First-principles data

Within r2SCAN, MgCdSe2 (Cm) is found to have a direction-averaged optical dielectric constant of 5.174 and a long-wavelength refractive index n_∞ averaged over polarisation directions of 2.275.
Pt3STe3Se2 (R3) was studied in optB88-vdW, where its theoretical energy band gap equals 0.00 eV.
Within r2SCAN, AgSn2 (Fm-3m) (+1.6% biaxial strain in (111), no Poisson relaxation) is found to have an average nearest-neighbor distance of 2.939 Å, a shortest center-to-vertex distance in the Sn coordination polyhedron of 2.939 Å and a longest Sn–X distance (X = first-shell neighbor) of 2.951 Å.
Within HSE06, BaAu2O4 (I4_1/a) (-1.2% axial strain in the [001] direction) is found to have a theoretical energy band gap of 3.17 eV.